We ran r2SCAN+rVV10 on the reaction O-Mn(iPr-amd)* + H2O → O-Mn(OH)* + HiPr-amd (co-reactant's ligand exchange; following O-H* + Mn(iPr-amd)2 → O-Mn(iPr-amd)* + HiPr-amd; the grafted Mn is bonded to one O and one OH of the surface; iPr-amd = N,N'-diisopropylacetamidinato) on SiO₂(101) surface (α-cristobalite) bearing 4.9 OH/nm² as single silanols (periodic surface cell, 1.63 nm²) (remark: not checked against measurements) and found that its E_ads of the unreacted molecule (negative = bound) is -0.85 eV, its energy change on going from the separated reactants to the separated products is 0.62 eV, its energy of reaction from isolated reactants to isolated products, at the best site identified is 0.50 eV, its reaction energy from separated reactants to adsorbed products, before desorption is -1.09 eV and its energy required to desorb the gaseous product is 1.71 eV.